Simulation summary

rhombohedral PdAg6 (space group R-3m)
functional: r2SCAN meta-GGA
density of states within about 0.2 eV of the Fermi energy: 0.256 states/eV per atom

tetragonal RuCoCuAl (space group P4mm)
functional: vdW-DF
magnetization M: 0.34 μ_B/atom

orthorhombic Ti3Ir2PdZnIn2 (space group Amm2)
functional: MACE-MPA-0 (machine-learned potential)
B0: 139 GPa

WP2 (space group Cmc21)
functional: HSE06 hybrid DFT
density of states within about 0.2 eV of the Fermi energy: 0.120 states/eV per atom

5H-BaCrO3
functional: r2SCAN meta-GGA
remark: not the ground state
heat of formation: -2.62 eV atom⁻¹

orthorhombic FePd3Cu (space group Cmcm)
functional: HSE06 hybrid DFT
calculated band gap Eg: 0.00 eV

Al2GeSe (space group I-42d), -2.4% biaxial strain in the (001) plane, other dimensions held
functional: HSE06 hybrid DFT
mean nearest-neighbour distance: 2.426 Å
smallest first-neighbour distance of germanium: 2.401 Å
maximum distance from Ge to its first-shell neighbors: 2.401 Å

tetragonal AuCu2Li (space group I-4m2), on the lattice of AuCu2Mg
functional: r2SCAN meta-GGA
mean nearest-neighbour distance: 2.726 Å
⟨d⟩ from the Li site to its 12 NNs: 2.730 Å

Mo4CrSi3 (space group I4/mcm), -0.5% biaxial strain in the (100) plane
functional: r2SCAN meta-GGA
density of states within about 0.4 eV of the Fermi energy: 0.647 states/eV per atom
strain energy: 1.040 meV/atom
half-trace of the in-plane stress tensor (compression negative): -2.340 GPa

cubic Ag3Sn (space group Fm-3m), on the lattice of Pd3Sn
functional: HSE06 hybrid DFT
calculated band gap Eg: 0.00 eV
observed: unstrained Ag3Sn (Pmmn): band gap = 0 eV (a metal, no gap)

tetragonal BaZnAsF (space group P4/nmm)
functional: r2SCAN meta-GGA
heat of formation: -2.13 eV atom⁻¹

tetragonal ordered PbCdSe0.5Te1.5 (space group I4/mmm)
functional: r²SCAN-L
remark: doubtful: it includes the strain energy of another functional's geometry
heat of formation: -0.45 eV atom⁻¹